Computed values

compound  system  theory  remark  energy of reaction with all species adsorbed separately [eV]
the reaction Ru(acac)* + O* → Ru(CH3C(O)CHC(CH2)O)* + OH* on Ru(10-11)  acac: acetylacetonate  optB88-vdW//rev-vdW-DF2  this method puts whole depositions too far uphill; close to its periodic image, so may depend on the cell's size  0.15